Computed values

compound	space group	system	functional	result
Cs2Pt3Se5	R-3m, rhombohedral	-	HSEsol	magnetic moment 0.00 μB per atom
ordered Mg0.5Cd0.5S	I-42d, tetragonal	-	PBEsol	volume 23.6 Å³ per atom
La3MgN	Pm-3m, cubic	-	r²SCAN	volume 27.8 Å³ per atom
Ba2Au	Fm-3m, cubic	-	r²SCAN	density 6.28 g/cm³; energy above competing phases 38 meV/atom; cohesive energy 3.02 eV/atom; states at Fermi level 1.20 per eV per atom
Na2Ca6O7	P-3m1, trigonal	-	r²SCAN	volume 14.7 Å³ per atom
K2PdI4 (potassium tetraiodopalladate)	P4/mmm, tetragonal	-	r²SCAN	volume 42.6 Å³ per atom
CaLa2GeO6	P21/c, monoclinic	-	PBE	calculated band gap 4.15 eV
Sc2CAs	P63/mmc, hexagonal	-	r²SCAN	formation energy -0.98 eV per atom
LiCdWF8	I-4, tetragonal	-	r2SCAN+U	magnetic moment 0.09 μB per atom
double perovskite barium lutetium tantalate	-	-	G0W0@r2SCAN	calculated excess of the least direct gap over the band gap by G0W0, before the exciton 0.00 eV
Na3Cr4O8	R3m	-	PBE	density 4.22 g/cm³; energy above competing phases 68 meV/atom; cohesive energy 4.84 eV/atom
Mn3P2	P42/mcm	-	r2SCAN+rVV10	volume 17.8 Å³ per atom
NaZnAlN2	P2/m, monoclinic	-	DD-r2SCANH with spin-orbit coupling	excess of the least direct gap over the band gap by DD-r2SCANH 0.05 eV
Li2NiMn3O8	R-3m, rhombohedral	-	r2SCAN+rVV10	density 4.53 g/cm³; energy above competing phases 17 meV/atom; cohesive energy 5.03 eV/atom
LiBaAs	P-6m2	-	r²SCAN	formation energy -1.14 eV per atom
B4O5F2	Cmc21, orthorhombic	-	r²SCAN	density 2.83 g/cm³; energy above competing phases -4 meV/atom; cohesive energy 6.36 eV/atom
C2H3NCl4	P21/m, monoclinic	-	r2SCAN+D4	magnetic moment 0.00 μB per atom
Al2CO	R-3m	-	r²SCAN	formation energy -1.30 eV per atom
LuBiSe3	C2/m, monoclinic	-	an optimally tuned hybrid with spin-orbit coupling	calculated band gap 1.22 eV
Sr2PtGe	Cmcm, orthorhombic	-	PBE	density 7.10 g/cm³; energy above competing phases 74 meV/atom; cohesive energy 3.80 eV/atom; states at Fermi level 0.21 per eV per atom
TlNiF3	P63/mmc, hexagonal	-	PBE	density 6.32 g/cm³; energy above competing phases 20 meV/atom; cohesive energy 3.77 eV/atom
AgSbI4	P2/m, monoclinic	-	r2SCAN+rVV10	volume 36.5 Å³ per atom
Li2PdF5	I4/m	-	r²SCAN	largest atomic moment 0.43 μB; magnetisation 0.00 T; lead of parallel spins over the best other order -61 meV per magnetic atom
Mg2AlSi2N5	Cc	no spin	r²SCAN	formation energy -1.37 eV per atom